Crystal; Case; Functional; Remark; Result
gaseous Zr(SiH3)Cl3; name: trichloro(silyl)zirconium; binary-encounter-Bethe (BEB) theory on G0W0 levels//ωB97X-D3(BJ); not checked against measurements; "maximum total electron-impact ionization cross section 19.1 Å²; electron energy at the ionization cross section maximum 66 eV"
gaseous AlMe2(iBu); name: isobutyldimethylaluminium; binary-encounter-Bethe (BEB) theory on Hartree-Fock orbitals with an ωB97M-V threshold; this method missed its lab check; maximum total electron-impact ionization cross section 19.9 Å²
gaseous SnCl3(NSi2H6); name: trichloro(disilylamido)tin; binary-encounter-Bethe (BEB) theory on Hartree-Fock orbitals with an ωB97M-V threshold; this method missed its lab check; maximum total electron-impact ionization cross section 21.2 Å²
gaseous SiBr2; name: dibromosilylene; binary-encounter-Bethe (BEB) theory on G0W0 levels//ωB97X-D3(BJ); this method missed its lab check; maximum total electron-impact ionization cross section 12.2 Å²
gaseous ScHEt2; name: diethylhydridoscandium; binary-encounter-Bethe (BEB) theory on G0W0 levels//ωB97X-D3(BJ); not checked against measurements; "maximum total electron-impact ionization cross section 17.4 Å²; electron energy at the ionization cross section maximum 68 eV"
gaseous Pt(OH)(acac); name: (acetylacetonato)(hydroxo)platinum; binary-encounter-Bethe (BEB) theory on Hartree-Fock orbitals with an ωB97M-V threshold; not checked against measurements; "maximum total electron-impact ionization cross section 21.1 Å²; electron energy at the ionization cross section maximum 85 eV"
gaseous YCl3(CO); name: carbonyltrichloroyttrium; binary-encounter-Bethe (BEB) theory on G0W0 levels//ωB97X-D3(BJ); not checked against measurements; "maximum total electron-impact ionization cross section 17.3 Å²; electron energy at the ionization cross section maximum 71 eV"
gaseous GaMeBr2; name: dibromo(methyl)gallium; binary-encounter-Bethe (BEB) theory on G0W0 levels//ωB97X-D3(BJ); this method missed its lab check; maximum total electron-impact ionization cross section 14.4 Å²
gaseous SnMe3(NC4H8); name: trimethyl(pyrrolidino)tin; binary-encounter-Bethe (BEB) theory on G0W0 levels//ωB97X-D3(BJ); this method missed its lab check; maximum total electron-impact ionization cross section 28.0 Å²
gaseous SiF(OH)3; name: fluorotrihydroxysilane; binary-encounter-Bethe (BEB) theory on G0W0 levels//ωB97X-D3(BJ); this method missed its lab check; maximum total electron-impact ionization cross section 9.24 Å²
gaseous [InF3]2; name: indium trifluoride dimer; binary-encounter-Bethe (BEB) theory on G0W0 levels//ωB97X-D3(BJ); this method missed its lab check; maximum total electron-impact ionization cross section 14.3 Å²
gaseous AlH2I; name: dihydridoiodoaluminium; binary-encounter-Bethe (BEB) theory on G0W0 levels//ωB97X-D3(BJ); this method missed its lab check; maximum total electron-impact ionization cross section 9.69 Å²
gaseous Te2; name: ditellurium; binary-encounter-Bethe (BEB) theory on Hartree-Fock orbitals with an ωB97M-V threshold; "this method missed its lab check; its ionization threshold is unsure"; maximum total electron-impact ionization cross section 11.4 Å²
gaseous PtCpMe3; name: (cyclopentadienyl)trimethylplatinum; binary-encounter-Bethe (BEB) theory on G0W0 levels//ωB97X-D3(BJ); not checked against measurements; "maximum total electron-impact ionization cross section 30.1 Å²; electron energy at the ionization cross section maximum 70 eV"
gaseous POCl; name: chlorooxophosphorus; binary-encounter-Bethe (BEB) theory on G0W0 levels//ωB97X-D3(BJ); this method missed its lab check; maximum total electron-impact ionization cross section 7.76 Å²
gaseous RuO2I2; name: diiododioxoruthenium; binary-encounter-Bethe (BEB) theory on G0W0 levels//ωB97X-D3(BJ); not checked against measurements; "maximum total electron-impact ionization cross section 18.0 Å²; electron energy at the ionization cross section maximum 68 eV"
gaseous AlF2I; name: difluoroiodoaluminium; binary-encounter-Bethe (BEB) theory on G0W0 levels//ωB97X-D3(BJ); this method missed its lab check; maximum total electron-impact ionization cross section 9.36 Å²
gaseous Cu(nacnac)(C2H4); name: (N,N'-dimethyl-2,4-pentanediiminato)(ethylene)copper; binary-encounter-Bethe (BEB) theory on Hartree-Fock orbitals with an ωB97M-V threshold; not checked against measurements; "maximum total electron-impact ionization cross section 27.9 Å²; electron energy at the ionization cross section maximum 84 eV"
gaseous SiF3(OSiH3); name: trifluoro(siloxy)silane; binary-encounter-Bethe (BEB) theory on G0W0 levels//ωB97X-D3(BJ); this method missed its lab check; maximum total electron-impact ionization cross section 10.5 Å²
gaseous W(CO)5(thf); name: pentacarbonyl(tetrahydrofuran)tungsten; binary-encounter-Bethe (BEB) theory on Hartree-Fock orbitals with an ωB97M-V threshold; "not checked against measurements; its ionization threshold is unsure"; "maximum total electron-impact ionization cross section 29.2 Å²; electron energy at the ionization cross section maximum 86 eV"
gaseous Sn(OtBu)4; name: tetrakis(tert-butoxo)tin; binary-encounter-Bethe (BEB) theory on Hartree-Fock orbitals with an ωB97M-V threshold; this method missed its lab check; maximum total electron-impact ionization cross section 50.4 Å²
gaseous BCl2(AsH3); name: (arsine)dichloroboron; binary-encounter-Bethe (BEB) theory on G0W0 levels//ωB97X-D3(BJ); this method missed its lab check; maximum total electron-impact ionization cross section 14.9 Å²
gaseous Si(NCO); name: (isocyanato)silicon; binary-encounter-Bethe (BEB) theory on G0W0 levels//ωB97X-D3(BJ); this method missed its lab check; maximum total electron-impact ionization cross section 8.29 Å²
gaseous Ti(OMe)3; name: trimethoxotitanium; binary-encounter-Bethe (BEB) theory on G0W0 levels//ωB97X-D3(BJ); not checked against measurements; "maximum total electron-impact ionization cross section 19.0 Å²; electron energy at the ionization cross section maximum 82 eV"